First-principles data

crystal; space group; system; method; remark; result
Ru; P6_3/mmc, No. 194; diffusion of interstitial Ar, along the fastest diffusion direction, in the (001) plane; RPBE + harmonic transition-state theory on rescaled r2SCAN geometries and vibrations; "not checked against measurements; the small cell strains the interstitial, raising its energy; the small cell strains the saddle, raising its energy; most of the impurity would be trapped at vacancies, so a measured diffusivity would be lower"; "log₁₀[D(100 °C)/(m² s⁻¹)] -17.4; log₁₀[D(400 °C)/(m² s⁻¹)] -12.5; log₁₀[D(800 °C)/(m² s⁻¹)] -10.2; activation energy for diffusion from the Arrhenius slope at 400 °C 0.81 eV; common logarithm of the diffusion frequency factor D₀ in m²/s at 400 °C -6.4"
amorphous indium zinc oxide with an atomic In:Zn ratio of 2:1; -; "O atom (bonded to 3 In; 1.83 Å from the defect) at an O vacancy holding two H (charge +2; as one H on metal and a hydroxyl; the missing O was bonded to 4 In; nearest metals In at 1.9 Å, In at 2.0 Å, In at 2.4 Å, In at 2.6 Å and In at 3.3 Å)"; HSE06 on r2SCAN geometries; "such values missed their lab check; a learned potential made the glass; includes a lasting rearrangement of the glass"; ¹⁷O C_Q 4.04 MHz
ordered Hf0.5Zr0.5O2; Pc, No. 7; Y–C defect pair (Y_Hf–C_O), polar orthorhombic phase, Hf and Zr in alternate (001) planes, charge 0, spin 1/2, on the O site with 2 Hf and 2 Zr at a mean 2.19 Å, about C1 symmetry, nucleus: C with 1 O at 1.43 Å, 2 Zr at 2.22 to 2.25 Å, 1 Hf at 2.41 Å and 1 Y at 2.61 Å, part of the defect and with the most spin; DD-PBE0 on HSE06 geometries; this charge is never the stable one; "isotropic HFCC for ¹³C 56.3 MHz; ¹³C anisotropic hyperfine parameter b (A∥ = a + 2b) 63.2 MHz; local spin population from Voronoi analysis 0.652 electrons"
amorphous gallium zinc oxide with an atomic Ga:Zn ratio of 1:2; -; "Zn atom (neighbours O at 1.93, 1.95, 1.97 and 2.06 Å; nearest metal Zn at 2.98 Å; 2.24 Å from the defect) at an O vacancy (charge +2; the missing O was bonded to 1 Ga and 3 Zn; nearest metals Ga at 1.8 Å, Zn at 2.2 Å, Zn at 2.3 Å, Zn at 2.3 Å and Zn at 3.1 Å)"; r2SCAN ΔSCF; "not checked against measurements; a learned potential made the glass; without the cell's charged background, about 0.2 eV higher per unit of positive charge"; Zn 2p chemical shift in binding energy, referenced to the average of all Zn sites in the defect-free film 0.51 eV
amorphous In-Ga-Zn oxide (In:Ga:Zn = 1:4:1); -; "17 O atoms (those within 4 Å of the defect) at an O vacancy holding two H (charge 0; as two H on metals; the missing O was bonded to 1 In, 1 Ga and 1 Zn; nearest metals Zn at 2.1 Å, Ga at 2.2 Å, In at 2.6 Å, Ga at 2.8 Å and Zn at 3.1 Å)"; r²SCAN; "not checked against measurements; a learned potential made the glass"; average initial-state O 1s BE shift vs. the same atoms in the defect-free cell 0.03 eV
bare rutile GeO2(110); -; ordered monolayer of the phosphonic acid C18H39O3P (R-PO(OH)2 → RPO3H* + H*, R = octadecyl, H* on a surface anion); optB88-vdW on rev-vdW-DF2 geometries; "not checked against measurements; sensitive to the slab's thickness; a small difference, which magnifies errors; at one density or more, protons moved, so the layer isn't quite the equation's product"; reaction energy ΔEr per molecule inserted into the monolayer (from 2.80 to 3.74 molecules/nm², negative if downhill) -3.9 eV
(Al, Y)-codoped Pbcn HfO2 with 3.12% Al and 3.12% Y on the cation sublattice and 1.56% compensating vacancies on the O sublattice; -; zero external stress, random alloy modelled by one Hf30AlYO63 SQS; r²SCAN; not checked against measurements; "shortest pseudocubic lattice parameter 4.924 Å; length of the middle pseudocubic axis 5.214 Å; longest pseudocubic lattice constant 5.707 Å"
wurtzite AlN; P6_3mc, No. 186; Hf–B defect pair (Hf_Al–B_Al), charge 0, spin 1/2, about C1 symmetry, nucleus: N with 1 B at 1.58 Å, 2 Al at 1.94 to 1.95 Å and 1 Hf at 2.09 Å, 2.09 Å from the atom with the most spin; HSE; -; atomic p spin population ρp (PAW sphere) 0.012 electrons
a single Au adatom on Cu(110) under 3% of biaxial tension; -; -; r2SCAN+rVV10; -; "dTS(ad–Cu), shortest, lowest-barrier hop 2.45 Å; adatom height at the transition state of the easiest hop, relative to the clean surface's outermost atom 1.27 Å; Bader charge at the transition state of the lowest-barrier hop -0.40 e; absolute Hirshfeld spin moment of the adatom at the saddle point of the easiest hop 0.00 μ_B"
m-HfO2; -; Cu–Si defect pair (Cu_i–Si_Hf), charge +2, spin 1/2, about C1 symmetry, nucleus: Si with 5 O at 1.65 to 1.84 Å and 1 Cu at 2.52 Å, part of the defect, 2.52 Å from the atom with the most spin; DD-PBE0 on HSE06 geometries; -; local spin population from Voronoi analysis -0.004 electrons
hydroxylated α-cristobalite SiO2(101) (single silanols, 4.9 OH/nm²); -; "C atom (in C3H8Si; bonded to 3 H and Si; one of 2 alike) of the adsorbed product of the step O-SiMe3* + H → O-SiMe2(CH2)* + H2 (earlier: SiMe3(NMe2) binds at O-H and loses NMe2 as HNMe2), coverage = 0.61/nm2"; PBEsol ΔSCF on r2SCAN+rVV10 geometries; "not checked against measurements; the product may have lower forms"; binding-energy offset of the C 1s XPS peak from that of C bonded to 3 H and one Si in gas-phase N-(trimethylsilyl)dimethylamine 0.02 eV
dissociation of adsorbed CH3OH to adsorbed CH3 and OH on the Mo(321) surface with C6H6 preadsorbed at a coverage of 1.2 nm⁻²; -; 1.67 nm² of surface per periodic cell; harmonic transition-state theory on r2SCAN+rVV10//rev-vdW-DF2; the same calculation in rev-vdW-DF2 missed its lab check on clean surfaces' barriers; "log10 of the forward rate constant in s⁻¹ at 200 °C 6.9; log10 of the forward rate constant in s⁻¹ at 300 °C 8.1; log10 of the forward rate constant in s⁻¹ at 400 °C 9.0; log10 of the reverse rate constant in s⁻¹ at 300 °C, per site at unit coverages -14.7"
silicon nitride Si-N scission by HF2⁻ with NH4⁺ (aqueous, cluster model Si(NHSiH3)F2-NHSiH3); -; 1 M pre-complexed etchant, +3 explicit H2O, associative route; ωB97M-V/C-PCM//B3LYP-D4; "this method missed its lab check; ωB97M-V's Si-N barriers are far below those from measured etch rates"; "Gibbs energy of activation at 25 °C taken as the largest increase from the reactants or any preceding minimum 38.4 kJ/mol; log₁₀(k_TST/s⁻¹) per bond (25 °C, [preassociated etchant] = 1 M) 6.1"
hexagonal La2O3; -; Co substitutional on La (Co_La), charge +1, spin 5/2, about C3v symmetry, nucleus: La with 7 O at 2.32 to 2.72 Å, 3.35 Å from the atom with the most spin, mean of 3 alike; PBEsol on HSE06 geometries; -; local spin population from Voronoi analysis 0.006 electrons
W substituting for Mo at the (114)[1-10] symmetric tilt grain boundary in C11b MoSi2; -; substituting for Mo 2.1 Å from the boundary plane, one solute atom per 0.81 nm²; r²SCAN; not checked against measurements; ΔE_seg from a substitutional site in bulk MoSi2 (negative = attractive) 0.07 eV
β-Si3N4; P63/m; Nb on Si's site, charge -1, spin 1, about Cs symmetry, nucleus: Si with 4 N at 1.67 to 1.76 Å, 3.02 Å from the atom with the most spin, mean of 2 alike; PBEsol on HSE06 geometries; the isotropic part lacks core polarization; "isotropic ²⁹Si hyperfine parameter A_iso -13.4 MHz; anisotropic ²⁹Si hyperfine constant b (A∥ = a + 2b) 0.64 MHz"
gas-phase dissociative electron attachment e⁻ + MgCl(OSiMe3) → Mg(OSiMe3) + Cl⁻; -; -; CCSD(T)//ωB97X-D3(BJ); not checked against measurements; thermochemical threshold at 0 K 1.26 eV
H-covered Ge(110) surface, apart from the reacting sites; -; reaction B(CH3)3(g) → B(CH3)2* + CH3* (dissociative adsorption) at two bonded surface atoms (bare Ge and bare Ge), cell cross-section 1.36 nm² parallel to the surface; RPBE//r2SCAN+rVV10; not checked against measurements; "E_ads before reaction (negative = bound) 0.25 eV; energy change on going from the separated reactants to the product 0.01 eV"
Ni/Si-terminated NiSi(010) slab with Sn substituted for one of its top-layer Si atoms; -; unit cell with b < a < c; rev-vdW-DF2; -; "height of Sn relative to the top atomic plane of the clean surface 0.63 Å; off-site displacement of Sn 0.71 Å; nearest-neighbor Sn–Ni distance 2.63 Å; nearest-neighbor Sn–Si distance 3.07 Å; Bader charge on Sn 0.33 e; largest atomic displacement in the host lattice 0.09 Å"
non-crystalline In–Ga–Zn oxide with [In]:[Ga]:[Zn] = 4:1:1; -; O atom (neighbours Ga at 1.81 Å (which has 4 O), Zn at 1.96 Å (4 O), In at 2.11 Å (6 O)), defect-free quenched model 7 in its rearranged, lower-energy state, convolved with a 1 eV broadening function, energy axis calibrated on the observed ZnO peak; r2SCAN with half a core hole; "not checked against measurements; a learned potential made the glass"; O K-edge peak absorption cross section (single peak) 1.17 Mb
NiSi2; Fm-3m; dissolved Bi, rich limits set by the pure elements or spontaneous vacancies, ignoring other compounds; RPBE on r2SCAN geometries; "the same calculation in r2SCAN missed its lab check; this route is in doubt"; "Q (V_Si mechanism, equilibrium, Ni-rich, from the most stable site) 0.69 eV; activation energy for Si-vacancy-mediated diffusion at equilibrium under Si-rich conditions, referenced to the most stable site 1.16 eV"
one Ca atom on free-standing monolayer 1T-SnS2 with one S vacancy in the upper face; -; where it lands from above, in a periodic sheet of 47 atoms; r2SCAN+rVV10; -; "ε_HOMO relative to E_vac on the atom's side -5.37 eV; lowest unoccupied molecular orbital (LUMO) energy with respect to the vacuum on the atom's side of the sheet -4.37 eV"
gas-phase protolysis NiCp2 + HBr → NiCpBr + CpH; -; -; transition-state theory with Eckart tunneling on PW6B95-D3(BJ)//ωB97X-D3(BJ); "the same calculation in ωB97M-V missed its lab check on rates; part of the path wasn't followed, so the barrier may be higher"; "decadic logarithm of the reaction rate constant in cm³ per molecule per second at 100 °C in the high-pressure limit -21.7; decadic logarithm of the reaction rate constant in cm³ per molecule per second at 200 °C in the high-pressure limit -19.8; decadic logarithm of the reaction rate constant in cm³ per molecule per second at 300 °C in the high-pressure limit -18.5; decadic logarithm of the reaction rate constant in cm³ per molecule per second at 400 °C in the high-pressure limit -17.6"
Si(100)(2×1) with 0.5 ML OH and 0.5 ML H paired on each dimer, with OH confined to one side of the row; -; "F atom (bonded to Si of the surface; one of 2 alike) of reacted SF4 (split into F2S (with no bond to the surface) and 2 × F (on Si)), coverage = 0.85/nm2"; r2SCAN ΔSCF on r2SCAN+rVV10 geometries; "its lab check passed, but had no case like this; the surface is metastable, as it has a lower form; other products may be lower"; F 1s core ionization energy (relative to the vacuum level of the surface with no adsorbate, calibrated using one experimental peak) 690.35 eV
SiO2 on Si(110); -; "O atom (bonded to 2 Si at 1.60 to 1.72 Å with an angle of 138°; 3.4 Å from the defect's centre; 0.1 Å into the amorphous SiO2 from the interface) at interstitial H (charge -1; 2.6 Å into the Si from the interface) in a stack"; r2SCAN ΔSCF on HSE06 geometries; "atoms' shifts narrowly missed their lab check; one small model of the interface"; O 1s chemical shift relative to the same atom in the absence of the defect -1.17 eV
W_Ta in a-Ta39Al14N47; -; sample mean, one value per site; r²SCAN; "not checked against measurements; a learned potential made the glass"; E_sub (vs. bulk W and bulk Ta) 1.63 eV
reactant complex (RC) of the protolysis RuCl2(CO)3(g) + CH3OH(g) → Ru(CH3O)Cl(CO)3(g) + HCl(g); -; 2S+1 = 1; PW6B95-D3(BJ)//ωB97X-D3(BJ); not checked against measurements; enthalpy change from the free reactants at 298 K -113.4 kJ/mol
amorphous InGaZnO4 of low density (4.75 g/cm³); -; "O atom (of a hydroxyl; neighbours In at 2.24 Å (which has 6 O), In at 2.25 Å (6 O), In at 2.25 Å (5 O); H at 0.977 Å; 0.98 Å from the defect) at interstitial H (charge +1; as a hydroxyl; nearest metals In at 2.8 Å, In at 2.8 Å, Ga at 2.8 Å, In at 2.9 Å and Ga at 2.9 Å), 1 eV broadening, energy scale calibrated to ZnO's measured peak"; LAK with a full core hole on r2SCAN geometries; "not checked against measurements; a learned potential made the glass"; "O K-edge absorption cross section at the 1st of 2 peaks 1.05 Mb; oxygen K-edge photoabsorption cross section at peak 2 of 2 1.21 Mb"
gas-phase ligand-exchange reaction RuO(CH3)2F2 + Al(CH3)3 → RuO(CH3)3F + Al(CH3)2F; -; -; ωB97X-D3(BJ); -; "molar reaction entropy ΔrS at T = 298 K and p = 1 bar 6.9 J/(mol K); ZPE contribution to the enthalpy of reaction 5.7 kJ/mol"
HfC; Fm-3m, No. 225; diffusion of interstitial Nb; RPBE on r2SCAN geometries; not checked against measurements; "Em (3D) 1.33 eV; highest saddle-point energy along the Nb diffusion path relative to bulk Nb 10.75 eV"
4H-SiC; P6_3mc, No. 186; Li substitutional on C (Li_C), 4H, C k site, +1 charge state, off-center Li, resembling a vacancy–interstitial pair, free-carrier scattering neglected, defect concentration 1×10²⁰ cm⁻³; HSE06 (partly with r2SCAN force constants) + T-matrix and Boltzmann transport; "the same calculation in r2SCAN missed its lab check on dopants that give free carriers; the defect's scattering is probably a little low; from a small supercell, whose images affect the defect strongly"; "average phonon-defect scattering rate at 2 THz due to force-constant changes only 1.3 ns⁻¹; average phonon-defect scattering rate at 3 THz due to force-constant changes only 9.6 ns⁻¹; average phonon-defect scattering rate at 4 THz due to force-constant changes only 59 ns⁻¹; average phonon-defect scattering rate at 6 THz due to force-constant changes only 260 ns⁻¹; average phonon-defect scattering rate at 8 THz due to force-constant changes only 160 ns⁻¹; average phonon-defect scattering rate at 12 THz due to force-constant changes only 170 ns⁻¹"
one Zr atom on free-standing monolayer 1H-MoSe2 with a vacancy of one Mo and three of its Se neighbours (cut from the upper face); -; -; r2SCAN+rVV10; this method missed its lab check; "adsorption energy at the most stable site, relative to the isolated atom (positive = bound) 7.99 eV; penetration transition-state energy vs. free atom -6.79 eV; formation energy at the most stable site, referenced to bulk Zr -2.03 eV; ETS for penetration vs. bulk Zr -0.83 eV; ΔE_min (ref. adatom on pristine sheet) -5.61 eV; saddle-point energy for permeation through the sheet, relative to an adatom on the pristine sheet -4.41 eV"